Task: estimate the TASK result for trigonal SrMg₂As₂ (P3̄m1).
Answer: calculated excess of the least direct gap over the band gap in TASK 0.85 eV

Task: estimate the TASK result for Ca2Ge3O8 (C2/m).
Answer: calculated excess of the least direct gap over the band gap in TASK 0.35 eV